Computed values

Compound, Space group, Method, Remark, Result
Mo2WNb, Imm2, HSE12s, -, calculated E_gap 0.00 eV
Al3GaN2Sb2, P-4m2, PBEsol, "doubtful: the pseudopotential, basis or grid may have caused an error", lowest optical phonon frequency at Γ (imaginary shown as negative) -164.3 cm^-1
LuIn2GaN4, P3m1, r2SCAN, without LO-TO splitting, highest optical phonon frequency at Γ 665 cm^-1
Al2Ga3P3N2, R3m, r2SCAN, -, E_form -0.46 eV atom⁻¹